WC predicts that hcp Y (101̄1) (thickness t = 10.9 Å) has a work function of 3.2 eV. As measured, Y (P63/mmc) has a work function of 3.2 eV (polycrystal).
DFT-PBE gives the (001) surface of Au2Ni3Sn2 (C2/m) (15.1 Å film) a work function of 4.4 eV.
DFT (LDA) predicts that TiZrSi₂ (010) (Pmn2₁) (thickness t = 13.4 Å) has a work function of 2.9 eV.
DFT-PBE predicts that WN (101̄0) (P6₃mc) (thickness t = 7.6 Å) has a work function of 4.3 eV. In the lab, WN (phase not stated) shows a work function of 5 eV (capacitor top electrode material).
DFT-PBEsol predicts that a sheet of WMo2ReS8 (Pm) (1 layer) has a work function of 4.3 eV.
DFT-HSE06 predicts that a freestanding sheet of SnSiS₂Te₂ (remark: doubtful: this k-mesh is coarse for a metal) has a work function of 4.9 eV.
DFT-PBEsol gives CuAgHf₄ (100) (C2/m) (thickness t = 17.0 Å) a work function of 4.0 eV.
DFT-HSE06 predicts that a thin film exposing the (001) face of BiLa (thickness ≈ 10 Å) (remark: doubtful: this k-mesh is coarse for a metal) has a work function of 3.7 eV.
rev-vdW-DF2 gives L12 Rh₃Hf (111) (thickness t = 11.2 Å) a work function of 4.8 eV.
DFT-PBE gives C40 WSi₂ (0001) (thickness t = 4.4 Å) a work function of 4.4 eV. Experiment gives WSi2 (I4/mmm) a work function of 4.7 eV (300 K).
DFT-PBEsol gives a thin film exposing the (112̄0) face of BiMg (thickness ≈ 9 Å) a work function of 3.6 eV.
DFT-PBE gives WTi₂Si₆ (100) (C2/m) (thickness t = 8.1 Å) a work function of 4.2 eV.
DFT (LDA) gives Sn₂Au (100) (Pbca) (thickness t = 10.4 Å) a work function of 4.4 eV.
DFT-r2SCAN gives NbTaN₂ (100) (Imm2) (thickness t = 4.4 Å) a work function of 4.1 eV.
DFT-r2SCAN gives a thin film exposing the (001) face of CrB (about 9 Å thick, with molybdenum in place of the outermost chromium) a work function of 4.2 eV.
DFT-PBEsol gives Mo₃TiCN (010) (Imm2) (thickness t = 8.5 Å) a work function of 4.1 eV.